Computed values

1. monoclinic NiCoGeSi [Pm], periodic 1/1 multilayer: DFT-PBE mean bond length at the Ni site for 10-fold coordination 2.554 Å, mean bond length at the Co site for 10-fold coordination 2.526 Å
2. monoclinic PdNiSi$_{2}$ [P2$_{1}$/m]: DFT-PBE mean bond length at the Ni site for 10-fold coordination 2.553 Å